DFT results

Gd3AuO6 (P-1) by DFT (PBE) -> E_f -2.67 eV per atom
NaAg2 (Fd-3m) by DFT (r2SCAN) -> E_f -0.07 eV per atom